tetragonal ordered AlAs0.8P0.2 (I-4, #82) by hybrid DFT (HSE06) => hole conductivity effective mass (directional harmonic mean) 0.274 m_e